Calculated properties

When the lanthanum aluminum germanide La2AlGe2 (space group Amm2, No. 38) is calculated with DFT (r2SCAN), the ΔHf is -0.84 eV/atom.

When the manganese platinum oxide Mn2PtO6 (space group C2/m, No. 12) is calculated with DFT-LDA, the ΔHf is -1.53 eV/atom.

When ytterbium vanadate (space group F-43m, No. 216) is calculated with DFT (r2SCAN), the ΔHf is -2.82 eV/atom.

We ran DFT (r2SCAN) on the lanthanum molybdenum ruthenium germanide LaMoRu4Ge3 (space group I4mm, No. 107) and found that its ΔHf is -0.46 eV/atom.

When the strontium nickel rhodium oxide Sr2NiRhO6 (space group P2_1/c, No. 14) is calculated with DFT (r2SCAN), the ΔHf is -1.84 eV/atom.

We ran r2SCAN+D4 on P2HCl2F3 (space group P1, No. 1) and found that its ΔHf is -1.51 eV/atom.

We ran DFT (PBE) on the sodium iron chloride NaFe2Cl7 (space group P2_1, No. 4) and found that its ΔHf is -1.04 eV/atom.

When CuEuOSe (space group P4/nmm, No. 129) is calculated with DFT (r2SCAN), the ΔHf is -1.85 eV/atom.

When the lithium chromium selenide LiCrSe2 (space group P6_3mc, No. 186) is calculated with DFT (r2SCAN), the ΔHf is -1.11 eV/atom.

We ran DFT (r2SCAN) on the strontium rhenium phosphide SrRe2P2 (space group I4/mmm, No. 139) (treated as non-magnetic) and found that its ΔHf is -0.57 eV/atom.

We ran r2SCAN+U on CsTlV2F6 (space group P-6m2) and found that its ΔHf is -2.76 eV/atom.

When the terbium chromium boride TbCrB4 (space group Cmmm, No. 65) is calculated with DFT (PBE), the ΔHf is -0.65 eV/atom.

We ran r2SCAN+rVV10 on YBiO2Br2 (space group P4/nmm) and found that its ΔHf is -2.28 eV/atom.

When Ni2CuTeO6 (space group C2/m, No. 12) is calculated with DFT (r2SCAN), the ΔHf is -1.00 eV/atom.

We ran r2SCAN+rVV10 on the chromium vanadium sulfide Cr2VS3 (space group P6_3/mcm, No. 193) and found that its ΔHf is -1.01 eV/atom.

We ran DFT (PBE) on AgGaSe2 (space group Pna21) and found that its ΔHf is -0.45 eV/atom. Experiment gives AgGaSe2 (I-42d) a formation enthalpy of -239.4 kJ/mol (298 K, EMF).